crystal, space group, theory, electron mean free path λ at room temperature (r2SCAN) [nm]
Al3PtY3Ge2, No. 189, "phonons alone in r²SCAN, at 300 K", 3.9
Hf3CAs, No. 63, "phonons alone in r²SCAN, at 300 K", 6.7
TaTiN, No. 129, "phonons alone in r²SCAN, at 300 K", 5.5
Sc3GeN2, No. 194, "phonons alone in r²SCAN, at 300 K", 9.4
Na2Pd2Sb, C2/c, "phonons alone in r²SCAN, at 300 K", 14.4
La3Cu2Ge4, C2/m, "phonons alone in r²SCAN, at 300 K", 4.3
BiBa3O, No. 221, "phonons alone in r²SCAN, at 300 K", 5.5
SnPd5Se2, No. 139, "phonons alone in r²SCAN, at 300 K", 5.7
NbGeSb, No. 129, "phonons alone in r²SCAN, at 300 K", 13.4
Rb2Au3Pb, Pmma, "phonons alone in r²SCAN, at 300 K", 3.8
SnTi2ZrN, No. 63, "phonons alone in r²SCAN, at 300 K", 4.9
Sc3P2S, Immm, "phonons alone in r²SCAN, at 300 K", 13.4
Y6IrS5, C2/m, "phonons alone in r²SCAN, at 300 K", 2.5
Ho6ScSe8, Fm-3m, "phonons alone in r²SCAN, at 300 K", 5.4
Tb5As4S, No. 87, "phonons alone in r²SCAN, at 300 K", 16.3
Dy2Hg3Sn3, Pmmm, "phonons alone in r²SCAN, at 300 K", 5.3
Zr3ON, No. 148, "phonons alone in r²SCAN, at 300 K", 2.5
Zn5Ru, No. 189, "phonons alone in r²SCAN, at 300 K", 6.8
Sc3Se2S2, No. 12, "phonons alone in r²SCAN, at 300 K", 8.8
monoclinic V6C5, C2/m, "phonons alone in r²SCAN, at 300 K", 4.9
Ba3Hg4Pb7, C2/m, "phonons alone in r²SCAN, at 300 K", 2.8
MoTiB, No. 63, "phonons alone in r²SCAN, at 300 K", 9.7
CuIrHf, No. 62, "phonons alone in r²SCAN, at 300 K", 4.8
Ni3PdSi4, Pm, "phonons alone in r²SCAN, at 300 K", 11.6